Computed values

a free-standing (101) film of 8 cation layers cut from polar orthorhombic (Pca21) HfO2 (polar axis c, with 1 × (O replaced by 2 F) on each face per 36 Å² cell) was studied in HSE06 on r2SCAN+rVV10 geometries (remark: not checked against measurements; the bare film is only metastable; it may have no barrier to the lower form; only metastable), where its ionization potential change ΔI compared with the bare slab (bulk valence band top to vacuum level, both faces averaged) equals 1.94 eV.

Within PBEsol on HSE06 geometries, Cl on O's site next to Y on Zr's site in monoclinic ZrO2 [P21/c] (charge -1, spin 1/2, on the O site with 3 Zr at a mean 2.09 Å, about C1 symmetry, nucleus: Cl with 2 Zr at 2.44 to 2.46 Å, 3 O at 2.62 to 2.75 Å and 1 Y at 2.67 Å, part of the defect, 2.46 Å from the atom with the most spin) (remark: the isotropic part lacks core polarization; in a test radical the isotropic part was over 25% off the all-electron value) is found to have an isotropic part of the ³⁵Cl hyperfine interaction of -1.88 MHz and an axial part b of the chlorine-35 hyperfine interaction (where A∥ = a + 2b) of -0.35 MHz.

Within r2SCAN+rVV10, the reaction Si2Cl6 → SiCl3* + SiCl3* (dissociative adsorption; SiCl3 = trichlorosilyl) on Ru(0001)-(2×2)-O surface (0.25 ML, hcp sites) (1.01 nm² supercell) (remark: not checked against measurements) is found to have a ΔE_rxn from the separated reactants to the product of -3.37 eV.

K incorporated on the Al sublattice in ordered Ga0.125Al0.875N [Cm] (chemically ordered alloy, 2a site, 4 N neighbors, mean bond length 1.90 Å) was studied in DD-RSH-CAM (remark: a further charge may be stable), where its q_max (stable charge states) equals 2 e.

the TaN(10-11) surface reaction HCHO* → CH2* + O* (ε phase, N-terminated slab) was studied in RPBE//rev-vdW-DF2, where its activation energy from the adsorbed reactant equals 0.87 eV and its transition-state level on the energy profile, with the gas-phase reactant as zero equals -1.53 eV.

Within PBEsol with a finer k-mesh on r2SCAN+rVV10 geometries, a short-circuited metal-insulator-metal stack (metal: Al(111), insulator: wurtzite Al0.86Sc0.14N(0001)) (8 cation layers, ordered zigzag chains of the minority cation, mismatch taken up by straining the fcc Al, abrupt interfaces, no domain walls) (remark: the same calculation in HSE06 missed its lab check; an electrode reconstructed) is found to have an electron Schottky barrier height with polarization pointing away from the interface of 1.04 eV, an electron SBH at the interface on the head side of the polarization vector of 1.26 eV, a φBp at the interface where P points from the electrode into the film of 2.39 eV and a hole Schottky barrier height with polarization pointing toward the interface of 2.16 eV.

Within r2SCAN, an Ir interstitial defect in 4H-carborundum (4H polytype, charge +1, atom: Ir with 3 C at 1.83 to 2.16 Å and 4 Si at 2.18 to 2.46 Å, part of the defect) is found to have a ground-state partial charge on iridium from Bader analysis of -0.92 e.

Within r2SCAN, Mg-doped GaP (F-43m, 6.25% of Ga sites substituted, 1.5×10²¹ cm⁻³) (periodic dopants in charge state q = 0, undoped lattice parameters from r2SCAN, w/o SOC) (remark: the same calculation in HSE06 missed its lab check) is found to have a hole optical effective mass of 0.532 m_0 and a bare plasma frequency ωp of 2.00 eV.

An ordered monolayer of the alcohol C8H18O (R-OH → RO* + H*, R = octyl, H* on a surface anion) on pristine (010) surface of β-Ga2O3 (surface density 4.37 molecules per nm², 3 in each cell) was studied in rev-vdW-DF2 (remark: this kind of calculation missed its lab check; such tilts were far too large), where its mean chain tilt from the substrate normal equals 38 deg.

gas-phase protolytic ligand exchange between Ta(CH3)3Cl2 and CH3C(O)OH forming Ta(CH3C(O)O)(CH3)2Cl2 and CH4 was studied in CCSD(T)//ωB97X-D3(BJ) (remark: the same calculation in ωB97M-V missed its lab check on transition metals' reaction enthalpies), where its enthalpy change from reactants to products at 298 K equals -161.2 kJ/mol.

Within G0W0@ωB97X-D3(BJ)//ωB97X-D3(BJ), gaseous CoCl2(NCMe) (name: (acetonitrile)dichlorocobalt) (remark: not checked against measurements) is found to have an EB of occupied level 1 (numbered from the HOMO, degenerate levels grouped) of 9.7 eV, an EB of occupied level 2 (numbered from the HOMO, degenerate levels grouped) of 10.1 eV, an EB of occupied level 3 (numbered from the HOMO, degenerate levels grouped) of 10.3 eV, an EB of occupied level 4 (numbered from the HOMO, degenerate levels grouped) of 10.3 eV, an EB of occupied level 5 (numbered from the HOMO, degenerate levels grouped) of 10.8 eV and an EB of occupied level 6 (numbered from the HOMO, degenerate levels grouped) of 10.9 eV.

Within HSE06 on r2SCAN+rVV10 geometries, barium and tungsten co-doped HfO2, monoclinic P21/c polymorph, 3.12% and 3.12% of cation sites respectively (fully relaxed Hf30BaWO64 supercell, one special quasi-random structure) (remark: not checked against measurements) is found to have an energy relative to the polar orthorhombic Pca2_1 phase of -51.9 meV per formula unit.

the surface reaction SiF3I_ads → SiF2I_ads + F_ads on tetragonal MoSi2(110) terminated by both Mo and Si atoms was studied in harmonic transition-state theory on RPBE//rev-vdW-DF2 (remark: only an estimate, as no saddle converged), where its lg(k_fwd/s⁻¹) at 200 °C equals 4.3, its lg(k_fwd/s⁻¹) at 300 °C equals 5.8, its lg(k_fwd/s⁻¹) at 400 °C equals 6.8, its lg(k_rev/s⁻¹) at 300 °C, site-normalised, unit coverages equals -1.1 and its log10 of the reactive uptake coefficient per gas-surface collision at T = 300 °C equals -10.4.

Mg migration by the interstitial mechanism in CaF2 [Fm-3m] (path: the lowest for long-range travel, charge +2) was studied in HSE06 (remark: a rival form or path lies close; not checked against measurements), where its minimum eigenvalue of ΔPij = Pij(saddle) − ⟨Pij(ground state)⟩, averaged over orientations, P being the elastic dipole tensor (positive for expansion) equals 1.1 eV, its middle eigenvalue of ΔP = P_saddle − ⟨P_ground state⟩, with ⟨ ⟩ the average over orientations (positive for lattice expansion) equals 8.7 eV and its largest principal value of the saddle-point elastic dipole tensor relative to the orientationally averaged ground-state dipole tensor (positive for lattice expansion) equals 9.5 eV.

Within DD-PBE0 on HSE06 geometries, a defect pair of Zn incorporated on the Ga sublattice and Zn incorporated on the Ga sublattice in α-gallium mononitride (charge 0, spin 1, about Cs symmetry, nucleus: Ga with 4 N at 1.92 to 1.96 Å, 3.83 Å from the atom with the most spin) (remark: probably depends on the cell's size) is found to have a ⁶⁹Ga nuclear quadrupole coupling eQV_zz/h of -10.5 MHz and a spin density integrated over the atom's Voronoi cell of -0.003 electrons.

Within PBEsol, a 6-atom Sb nanocluster on the (101) face of α-cristobalite SiO2 carrying 2.4 Me3SiO groups/nm² and 2.4 OH groups/nm² (before reaction with the surface) (remark: the same calculation in r2SCAN+rVV10 missed its lab check; may include a change of the surface itself; the flat form isn't level) is found to have an energy of the heaped or upright form relative to the flat-lying form of -1.99 eV.